Calculated properties

## C18H18Cl2N2 (P21/c)
r2SCAN+rVV10 results
distance to the next valence band: 0.00 eV

## UCs3F8 (P63mc)
HSE06 hybrid DFT results
calculated band gap: 3.81 eV

## Zr4AsN2S (P-6m2)
r2SCAN meta-GGA results
width of hyperbolic range: 0.00 eV
mean interband ε2 from 800 to 2500 nm: 24

## C13H13NOS (P21)
r2SCAN+rVV10 results
calculated least direct gap: 3.15 eV

## IrY2CaO6 (P21/c)
r2SCAN meta-GGA results
field gradient Vzz (Y): -11.5 ×10²¹ V/m²
field gradient's asymmetry (Y): 0.66
field gradient Vzz (Ca): -1.84 ×10²¹ V/m²
field gradient's asymmetry (Ca): 0.45
quadrupole coupling size (Ca): 1.81 MHz
highest NQR line (Ca): 0.380 MHz

## La4AuAl3 (P4/mmm)
r2SCAN meta-GGA results
bulk modulus: 54 GPa

## PuTl2SbSe4 (P2/m)
r2SCAN+rVV10 shifted to the HSE06 gap results
refractive index at long wavelengths: 3.49
electronic permittivity: 12.1
refractive index at 589 nm: 4.42
birefringence at long wavelengths: 0.098
birefringence at 589 nm: 0.318
onset of direct absorption at 1 per μm: 1.37 eV

## Tb2CoS2O14Te2 (P-1)
HSE06 hybrid DFT results
remark: 4f levels left out
calculated band gap: 4.73 eV

## GeSb4S7 (P-3m1)
HSE06 hybrid DFT results
calculated band gap: 0.79 eV

## HgK2BrCl3 (R-3m)
r2SCAN+rVV10 results
mean electron mass: 0.50 electron masses

## NbON (niobium(V) oxynitride) (P1)
r2SCAN meta-GGA results
hole mass (at 2° from the normal to the bc plane): 0.76 m_e
hole mass (at 2° from b): 3.6 m_e
hole mass (along c): 26 m_e

## In2YLa8 (Immm)
r2SCAN meta-GGA results
field gradient Vzz (Y): -6.59 ×10²¹ V/m²
field gradient's asymmetry (Y): 0.39
field gradient Vzz (In): 4.56 ×10²¹ V/m²
field gradient's asymmetry (In): 0.55
quadrupole coupling size (In): 85.2 MHz
highest NQR line (In): 13.8 MHz

## Pd3Ge4 (R-3m)
r2SCAN meta-GGA results
energy of formation: -0.23 eV per atom

## Fe2NiCl8 (C2/m)
r2SCAN+U+rVV10 results
electrons per atom (filled shells, Ni 3d): 8.3
band centre from the valence band top (filled shells, Ni 3d): -3.02 eV
electrons per atom (filled shells, Fe 3d): 5.8
band centre from the valence band top (filled shells, Fe 3d): -5.25 eV
electrons per atom (filled shells, Cl 3p): 5.5
band centre from the valence band top (filled shells, Cl 3p): -1.62 eV

## NpAc3Rb3Se8 (R-3m)
HSE06 hybrid DFT results
calculated least direct gap: 2.58 eV

## Ga3Ni2 (P-3m1)
r2SCAN meta-GGA results
mean interband ε2 from 800 to 2500 nm: 15